First-principles data

At the PBEsol level, Rh6MoSi [P4/mmm, #123] shows a V/N of 13.5 Å^3/atom.

According to GAM, Ta2V3 [Fmmm] (at 8 GPa) has a V/N of 15.0 Å^3/atom.